Simulation summary

DFT (PBEsol) run on ordered Si0.5Ge0.25Sn0.25 (space group R-3m), In-on-Si substitution (next to 1 Si and 3 Sn), 1 in 16 finished: density of states within about 0.4 eV of the Fermi level = 0.110 states/eV per atom
HSE06 hybrid DFT run on HfNbTi2O8 (space group Pmm2) finished: density of states within about 0.4 eV of the Fermi level = 0.239 states/eV per atom